Simulation summary

WGeC2 [P-4m2] was studied in MACE-MPA-0 (machine-learned potential), where its second-order elastic constant C44 equals 77.74 GPa, its ν_VRH equals 0.357, its vL (polycrystal) equals 5.585 km s⁻¹, its transverse elastic wave velocity in the polycrystal equals 2.636 km s⁻¹ and its θD^el equals 381.3 K.